Computed values

HSE06 gives a neutral Al interstitial in In3AlPAs3 (Pm) (32-atom cell, from the pure elements) (remark: doubtful: it includes the strain energy of another functional's geometry) a defect formation energy of 3.42 eV. CHGNet 0.3.0 (machine-learned potential) gives Nb9Te16Se2 (Cm) (far pair) (remark: doubtful: it relaxed to a cell whose proportions differ from the given one's by over 8%) an interaction energy of the pair (negative for attraction) of 0.037 eV. HSE06 gives a neutral Ge vacancy (site 6 of 6) in Ge$_{6}$SiC (P1, triclinic) (periodic cell with 32 atoms) a density of states within about 0.4 eV of the Fermi level of 0.177 states/eV per atom. r2SCAN predicts that the (11-20) surface of LaHfAu2Ga2 (P-6m2) (8.9 Å film) has a work function of 4.24 eV. vdW-DF-cx gives Si replacing Ga (9-fold site) in Mg$_{2}$Ga (P31c, trigonal) (substitution level 1/18) (remark: doubtful: the cells may differ in a second way, such as a distortion that only some of them made, so their differences needn't come from the stated change) a density of states within about 0.4 eV of the Fermi level of 0.318 states/eV per atom. r2SCAN predicts that Ta4NbW5 (P4/mmm) has a lattice constant a of 3.226 Å and a lattice constant c of 16.14 Å. vdW-DF2 predicts that a neutral W interstitial in W2SSe3 (P3m1) (48-atom cell, from the pure elements) (remark: doubtful: it includes the strain energy of another functional's geometry) has a defect formation energy of 6.01 eV. optB88-vdW gives a neutral Mo-on-W antisite in TaW2MoSe8 (P-6m2) (36-atom cell, from the pure elements) (remark: doubtful: it includes the strain energy of another functional's geometry) a defect formation energy of -0.34 eV. HSE06 gives the (10$\bar{1}$1) surface plane of Mg$_{6}$Pt$_{2}$Ag (P$\bar{3}$m1, trigonal) (14.4 Å thin film) a density of states within about 0.2 eV of the Fermi level of 0.358 states/eV per atom. PBEsol gives Fe$_{3}$Co$_{5}$Pt (Imm2, orthorhombic) (remark: doubtful: the cell and its end members may not have kept one structure) an energy of mixing from Co8Pt and Fe8Pt in the I4/mmm structure of 14.41 meV/atom. EAM (force field) predicts that Co$_{6}$CuAg (Pmm2, orthorhombic) has a bulk modulus of 155 GPa. PET-OMat-S (machine-learned potential) gives Ca$_{2}$Au$_{3}$InAl$_{2}$Ga$_{2}$ (I2$_{1}$2$_{1}$2$_{1}$, orthorhombic) a volume of 21.3 Å³ per atom. PBEsol predicts that a neutral As-on-Cu antisite defect (site 2 of 2) in Zr$_{2}$Cu$_{2}$GeSiAs$_{2}$ (P$\bar{4}$m2, tetragonal) (32-atom host supercell, chemical potentials taken from the elemental phases) has a defect formation energy of 2.46 eV. PET-OMAD-S (machine-learned potential) gives the (001) surface plane of LaPdSn (Pnma, orthorhombic) (4.0 Å thin film) a surface energy of 1.10 J/m². optB88-vdW predicts that the (110) surface plane of CrMn$_{2}$Ni (P4/mmm, tetragonal) (8.2 Å thin film) (remark: doubtful) has a net moment of 1.06 μB per atom. PBEsol gives PdPt$_{3}$Te$_{8}$ (R$\bar{3}$, rhombohedral) a theoretical band gap of 0.00 eV.